Simulation summary

* C vacancy with added 2 H near the interface of nitrided SiO2 on the polar faces of 4H-SiC, 3.8 Å into 4H-SiC from interface 1, Si face (0001) of 4H-SiC against nitrided SiO<sub>2</sub>: HSE06 (remark: one site in one model; not checked against measurements) binding energy (positive if bound) relative to 2 free H atoms (Fermi level at mid-gap of 4H-SiC) 4.76 eV, binding energy (positive if bound) relative to 2 free H atoms (Fermi level at the CBM of 4H-SiC) 4.00 eV